First-principles data

Y2OS2 (Cmc21) was studied in rVV10, where its Voigt–Reuss–Hill shear modulus equals 43.02 GPa, its Young's modulus (Voigt–Reuss–Hill average) equals 111.7 GPa, its Poisson's ratio (Hill) equals 0.298, its longitudinal acoustic velocity (polycrystalline average) equals 5.890 km/s and its S-wave velocity of the polycrystalline material equals 3.161 km/s.